Simulation summary

Rb2KAs in P63/mmc, (11-20) surface, 14.6 Å film by HSE12s → calculated lowest direct band-gap energy E_dir 0.211 eV
In4GaAs2Sb3(100) surface in #44, 4.4 Å slab by DFT-HSE06 → calculated lowest direct band-gap energy E_dir 1.513 eV
Fr2ScAgCl6(110) surface in #225, 14.7 Å slab by HISS+SOC → calculated lowest direct band-gap energy E_dir 5.474 eV
InGa4As4Sb in #8 by DFT-r2SCAN → calculated lowest direct band-gap energy E_dir 0.382 eV
HfWO4(110) surface in #109, 7.2 Å slab by WC (remark: doubtful: the gap is so narrow that the bands may be crossed or inverted) → calculated lowest direct band-gap energy E_dir 0.278 eV
calcium hexafluorotitanate(100) surface in #12, 4.1 Å slab by HSEsol → calculated lowest direct band-gap energy E_dir 6.830 eV
RbAgO2 in Cmcm, (100) surface, 7.0 Å film by HISS → calculated lowest direct band-gap energy E_dir 3.266 eV
barium iridate(10-10) surface in #186, 9.9 Å slab by HISS (remark: doubtful) → calculated lowest direct band-gap energy E_dir 0.846 eV; vs observed: bulk BaIrO3 (9R, C2/m): optical gap = 0.15 eV (single crystal, approximate, gap opening below the 180 K magnetic transition)
Zr2N2O in C2/m, (100) surface, 9.5 Å film by DFT-PBEsol → calculated lowest direct band-gap energy E_dir 1.351 eV
LiBaAlF6(11-20) surface in #149, 5.1 Å slab by vdW-DF-C09 → calculated lowest direct band-gap energy E_dir 6.444 eV
Cs2NaScH6, slab model of the (110) surface, approximately 9 Å thick, with F on the outermost H sites by DFT-HSE06 → calculated lowest direct band-gap energy E_dir 4.186 eV
MgHg3Te4(11-20) surface in #160, 11.5 Å slab by HSEsol → calculated lowest direct band-gap energy E_dir 1.297 eV
PdTl2F6 in #225 by DFT-r2SCAN → calculated lowest direct band-gap energy E_dir 1.954 eV
RhAsTe(001) surface in #198, 15.4 Å slab by HSEsol → calculated lowest direct band-gap energy E_dir 0.728 eV
Sc2Se2Te(100) surface in #71, 3.9 Å slab by DFT-PBEsol → calculated lowest direct band-gap energy E_dir 1.306 eV
Zr2S3Se in #12, 2D sheet, 2-layer stack by r2SCAN+D3(BJ) → calculated lowest direct band-gap energy E_dir 1.130 eV